First-principles data

LAK on r2SCAN geometries run on non-crystalline In-Ga oxide of metal composition In:Ga = 1:1, Ga atom (bonded to 4 O; 3.19 Å from the defect) at interstitial H (charge -1; as a hydroxyl; nearest metals Ga at 2.6 Å, In at 2.6 Å, In at 2.6 Å, Ga at 3.1 Å and In at 3.2 Å) (remark: such values missed their lab check; a learned potential made the glass; it may ionize in a larger cell; metals trap two of the electrons, and in HSE06 such forms are almost never as stable as charge +1; includes a lasting rearrangement of the glass) finished: quadrupole coupling C_Q of ⁷¹Ga = -20.6 MHz
r2SCAN+rVV10 run on Ta2O5 (amorphous, 4.7 surface OH per nm²), O atom (bonded to H and C, and to Ta of the surface) of intact adsorbed EtOH, adsorbed at a surface density of 0.79 × 10¹⁴ per cm² (remark: one small patch, and a learned potential made the glass; the surface is metastable, as it has a lower form) finished: bond length O-H = 0.97 Å, bond length O-C = 1.46 Å, bond length O-Ta (to the surface) = 2.25 Å, height above the adsorbate-free surface's top heavy atom = -1.2 Å
r2SCAN on HSE06 geometries run on wurtzite AlN (space group P63mc), Li on Al's site next to Si on Al's site, charge 0, spin 1/2, about C1 symmetry, nucleus: N with 3 Al at 1.88 to 1.89 Å and 1 Li at 2.36 Å, with the most spin finished: quadrupole coupling eQVzz/h of ¹⁴N = 4.87 MHz, net spin on the atom (in its Voronoi cell) = 0.679 electrons
DFT (r2SCAN) run on monoclinic HfO2 (space group P21/c), Si on Hf's site next to interstitial Cu, charge -1 finished: Bader charge of Hf (one atom 3.1 Å from the defect's centre) = 2.62 e, Bader charge of Hf (one atom 3.2 Å from the defect's centre) = 2.64 e, Bader charge of Hf (one atom 3.3 Å from the defect's centre) = 2.64 e, Bader charge of Hf (one atom 3.4 Å from the defect's centre) = 2.63 e, Bader charge of Hf (one atom 3.8 Å from the defect's centre) = 2.63 e, Bader charge of O (one atom 3.9 Å from the defect's centre) = -1.30 e